Simulation summary

Crystal, Space group, Functional, Result
KAgTiTe3, P21/m, r2SCAN+rVV10, volume 29 Å³/atom
orthorhombic AlAuNbTi, No. 47, r2SCAN, mean Bader basin volume (Ti) 10.8 Å³; mean Bader basin volume (Nb) 17.5 Å³; mean Bader basin volume (Au) 25.6 Å³; mean Bader basin volume (Al) 12.3 Å³
cubic InIrNiZr, No. 216, r2SCAN, reflectance (450 nm) 48 %; reflectance (550 nm) 42 %; reflectance (633 nm) 41 %; reflectance (650 nm) 42 %
monoclinic Ga3InSr3, No. 12, r2SCAN, elastic constant (C11) 54.7 GPa; elastic constant (C12) 30.5 GPa; elastic constant (C13) 22.0 GPa; elastic constant (C22) 63.6 GPa; elastic constant (C23) 16.6 GPa; elastic constant (C33) 73.5 GPa
tetragonal BiSnZn2Ba, No. 129, r2SCAN+rVV10, shear modulus 26.7 GPa; Young's modulus 68.2 GPa; Poisson ratio 0.28; density 7.45 g/cm³; hydrostatic bulk modulus 51.3 GPa; universal anisotropy index 0.32
YCuSi3, P2/m, r2SCAN, reflectance (450 nm) 52 %; reflectance (550 nm) 55 %; reflectance (633 nm) 55 %; reflectance (650 nm) 55 %
C30H22Co2N4O10, P-1, r2SCAN+rVV10, elastic constant (C24) 10.5 GPa; elastic constant (C25) 1.9 GPa; elastic constant (C26) 4.7 GPa; elastic constant (C34) 9.3 GPa; elastic constant (C35) -3.3 GPa; elastic constant (C36) 3.2 GPa
Sr2ZnSi, Amm2, r2SCAN, states at the Fermi level per eV per atom of its element (Sr 4d) 0.37; states at the Fermi level per eV per atom of its element (Zn 3d) 0.007; states at the Fermi level per eV per atom of its element (Si 3p) 0.37